compound; symmetry; functional; mean bond length between the P site and its 6 nearest neighbours [Å]
monoclinic ordered In0.75Ga0.25PO4; C2; HSE; 1.717
monoclinic ordered In0.625Ga0.375P; C2/m; r²SCAN; 2.683
monoclinic Sr4SbPBr2; P21/m; HSE; 3.029